DFT results

beta-Cu2As2O7 | r2SCAN+U with independent particles and r2SCAN+U's gap, at long wavelengths | long-wavelength birefringence in the independent-particle approximation 0.178 | independent-particle refractive index in the long-wavelength limit 1.97
CaLa2S4 in I-42d | r2SCAN+rVV10 | magnetic moment per atom 0.0 μB per atom